Simulation summary

Within PBEsol, Mg$_{3}$Al$_{2}$N$_{4}$ [C2/c] (biaxial ε$_{∥}$ = -1.5%, (010) plane) is found to have an average volume per atom of 10.6 A^3/atom. Within PBEsol, Sr$_{2}$CoTeO$_{6}$ [I4/m] is found to have a magnetic moment of 0.30 μB/atom.